First-principles data

Crystal & Space group & Method & Remark & Energy of mixing from YGaO3 and ScGaO3 in the P63cm structure [meV/atom] \\
\hline
hexagonal Ga3O9ScY2 & P6_3, hexagonal & SCAN & doubtful: it includes the strain energy of another functional's geometry & -0.573 \\